PtSSe [Pm] was studied in PBEsol, where its theoretical band gap equals 0.17 eV. A neutral Si vacancy (4-fold site) in Ca2Cu4GaSi3 [P-4m2] (30-atom cell, from the pure elements) was studied in HSE06 (remark: doubtful: it includes the strain energy of another functional's geometry), where its formation energy equals 1.31 eV. tetragonal AlGaSb2(110) [I-42d] (slab thickness = 17.4 Å) was studied in LDA (remark: doubtful: it includes the strain energy of another functional's geometry), where its surface energy equals 0.70 J/m2. Within r2SCAN+rVV10, Co substituting for Fe in Fe3Ge2 [C2/m] (1 in 18) is found to have a density of states within about 0.4 eV of the Fermi level of 0.486 states/eV per atom, a spin polarisation near the Fermi level of -12.51 %, a net spin moment of the cell of 39.89 μB and a largest spin moment on one atom of 2.537 μB. Within r2SCAN+rVV10, a lead substitutional on indium (next to 1 In and 3 S) in monoclinic GaIn3SeS3 [Pm] (1 out of 12) is found to have a net spin moment of the cell of 1 μB and a largest spin moment on one atom of 0.176 μB. Within HSE06, rhombohedral TbCsS2(11-20) [R-3m] (slab thickness = 4.1 Å) is found to have a largest spin moment on one atom of 5.916 μB. Ge substituting for Ga in Fe3Ga2 [R-3m] (1 in 14) was studied in r2SCAN (remark: doubtful: the reference from which the result counts may be unsound), where its substitution energy equals 0.32 eV. tetragonal Ag5La4Ca(110) [P4/mmm] (slab thickness = 10.5 Å) was studied in HSE06 (remark: doubtful: it includes the strain energy of another functional's geometry), where its surface energy equals 0.75 J/m2. Hf2ZrPd9 [P4/mmm] was studied in optB86b-vdW (remark: doubtful: the average over energy may be far from the value at the Fermi level itself, and can even change the other way), where its density of states within about 0.4 eV of the Fermi level equals 0.661 states/eV per atom. P substituting for O (site 2 of 4) in Ba4Ti3O10 [Fmm2] (1 in 20) was studied in HSE06 (remark: doubtful: the run may have ended in a false, metastable or unconverged electronic or spin state), where its theoretical widest gap near the Fermi level equals 1.183 eV and its theoretical gap between filled and empty levels equals 0.000 eV. hexagonal NaIBr2(11-20) [P63/mmc] (slab thickness = 11.5 Å) was studied in HSE06, where its theoretical smallest direct gap equals 2.504 eV. Within r2SCAN, Ge substituting for Si in Cu5Si [Cm] (1 in 6) is found to have a density of states within about 0.4 eV of the Fermi level of 0.281 states/eV per atom. hexagonal PtLaSb [P63mc] was studied in optB88-vdW, where its density of states within about 0.4 eV of the Fermi level equals 0.344 states/eV per atom. trigonal ZnCd5S5Te [P3m1] was studied in HSE06, where its theoretical widest gap near the Fermi level equals 0.595 eV and its theoretical gap between filled and empty levels equals 0.595 eV. Within r2SCAN+SOC, rhombohedral Mo2W2Nb3(10-11) [R-3m] (slab thickness = 7.7 Å) is found to have a density of states within about 0.2 eV of the Fermi level of 0.828 states/eV per atom. Within HISS+SOC, a sheet of PdTeO3 [P21/m] (2 layers) is found to have an electron affinity of 2.83 eV. Within LDA (VWN), a tantalum substitutional on hafnium in trigonal NbHf2C3 [P-3m1] (1 out of 8) is found to have a density of states within about 0.4 eV of the Fermi level of 0.262 states/eV per atom. wurtzite MgS(11-20) [P63mc] (slab thickness = 14.1 Å) was studied in r2SCAN, where its electron affinity equals 2.63 eV. A neutral bismuth antisite on the platinum site in cubic BiPtSb [P213] (24-atom host supercell) was studied in r2SCAN, where its mean outward shift of the defect site's first shell of neighbours equals 0.235 Å and its largest shift of a host atom equals 0.260 Å. rhombohedral Ni3Co3W2 [R32] was studied in PBEsol, where its density of states within about 0.4 eV of the Fermi level equals 0.881 states/eV per atom. A neutral nitrogen interstitial defect in cubic AuMg7 [Fm-3m] (64-atom supercell, Au-rich conditions) was studied in r2SCAN (remark: doubtful: the cell's symmetry or starting geometry may have kept it from a lower structure), where its formation energy equals -1.45 eV. cubic AlCo2Si(110) [Fm-3m] (slab thickness = 3.9 Å) was studied in BEEF-vdW, where its work function equals 5.05 eV. monoclinic Ge3Se2Te [P21/m] was studied in PBEsol, where its theoretical band gap equals 0.00 eV. rhombohedral BiSb2Te4 [R-3m] was studied in HSE03, where its theoretical band gap equals 0.00 eV.